Calculations on triclinic La3Y13O24 (P1) with r2SCAN meta-GGA yield an effective e33 along the optimum direction of 0.17 C/m², a largest longitudinal piezoelectric charge coefficient of 0.7 pC/N, a max. piezo charge constant d (shear mode) of 1.1 pC/N, an unsigned hydrostatic piezo coefficient dh of 0.7 pC/N, a largest longitudinal piezoelectric voltage constant of 6.0 mV m/N and a maximum thickness-mode electromechanical coupling coefficient k_t² of 0.1 %.